Calculated properties

Q: What does DFT-r2SCAN give for orthorhombic NbMo11Al4 (Amm2, #38)?
A: The DOS within ~0.4 eV of EF is 0.396 states/eV per atom.

Task: estimate the DFT (LDA) result for V3Ga2N (P4132) (remark: doubtful: it includes the strain energy of another functional's geometry).
Answer: enthalpy of formation -0.8 eV atom⁻¹

Q: What does AM05 give for the (100) surface of TiNi2Cu (Pmmn) (8.3 Å film)?
A: The workfunction is 4.4 eV.

Task: estimate the DFT-r2SCAN result for orthorhombic YNiAlGa (Cmc21, #36).
Answer: transverse elastic wave velocity in the polycrystal 3.199 km s⁻¹ and Debye temperature from elastic constants 407.8 K

Q: What does r²SCAN+D3(BJ) give for a (111) slab of vacancy-ordered double perovskite cesium hexabromostannate (6.2 Å slab)?
A: The ionisation energy is 6.6 eV.

Q: What does PBEsol+DMFT give for Fe3PdPt3Ni2 (Cm)?
A: The largest persistent d-electron local moment in the paramagnet is 2.753 μB and the largest instantaneous d-shell magnetic moment is 2.925 μB.

Q: What does DFT (LDA) give for a neutral O interstitial in Sc4Ru3Si (P4/mmm) (32-atom cell)?
A: The DOS within ~0.4 eV of EF is 0.519 states/eV per atom.

Task: estimate the DFT-PBEsol result for monoclinic K4Pt2Te3Se (Cm, #8).
Answer: V/N 31 A^3/atom

Task: estimate the PBEsol+SOC result for the (100) surface of FePt2Ga (I4/mmm) (3.9 Å film).
Answer: surface energy σ 2.0 J/m^2

Q: What does DFT-PBEsol give for In-site Zr (Zr_In) in tetragonal ZnInAlTe4 (I-4, #82) (1 in every 5 substituted)?
A: The calculated widest band gap in the vicinity of the Fermi level is 1.098 eV and the calculated energy of the lowest unoccupied state relative to the highest occupied state is 0.044 eV.

Task: estimate the DFT-HSE06 result for Cs2MgZnTl2F8 (Amm2).
Answer: formation energy referenced to the I4mm phases of CsMgTlF4 and CsZnTlF4 0.538 meV per atom

Task: estimate the DFT-HSE06 result for a neutral Si vacancy (site 7 of 11) in GeSi15 (Pmm2) (32-atom cell, Ge-rich) (remark: doubtful: it includes the strain energy of another functional's geometry).
Answer: E_f 4.3 eV

Q: What does HSE06+D3 give for InSiTe3 (P-31m)?
A: The length of lattice vector a is 7.053 angstrom, the cell length c is 7.292 angstrom, the mass per unit volume is 5.558 g/cm^3, the avg. NN distance rNN is 2.561 angstrom and the average interlayer spacing is 7.292 angstrom.

Q: What does HISS give for RbNaPb2As2 (P3m1)?
A: The calculated electronic band gap is 0.6 eV.

Task: estimate the DFT-PBEsol result for Ca-site In (In_Ca) in monoclinic CaCrF5 (C2/c, #15) (1 in every 4 substituted).
Answer: energy of substitution 6.0 eV

Task: estimate the PET-OMAD-S (machine-learned potential) result for tetragonal Mg2Sc2Zr (I4/mmm, #139).
Answer: bulk modulus B0 47 GPa